Simulation summary

orthorhombic BaCa5ZrO8 (Immm, No. 71) by PBEsol → mean electron mass 0.69 electron masses
triclinic C38H40Cl6N6O2S2 (P-1, No. 2), under 1 GPa by rVV10 (remark: doubtful) → mean electron mass 1.00 electron masses
tetragonal ordered Mg0.2Zn0.8S0.8Te0.2 (I-4m2, No. 119), constrained to the MgCd4S4Te lattice by TASK → mean electron mass 0.23 electron masses
triclinic C14H4Se12 (P-1, No. 2), constrained to the C14H4S12 lattice by r2SCAN+D3(BJ)-ATM → mean electron mass 1.74 electron masses
orthorhombic BaGa2Se4 (Cccm, No. 66), ε_biax = +0.75% in the (010) plane by LDA → mean electron mass 0.38 electron masses
CaSn2Te3 (Immm) by GLLB-SC → mean electron mass 0.14 electron masses
hexagonal KCdCO3F (P-6m2, No. 187), under 3 GPa by PBEsol → mean electron mass 0.41 electron masses
trigonal ordered In0.5Al0.5P0.5As0.5 (P3m1, No. 156) by r²SCAN → mean electron mass 0.13 electron masses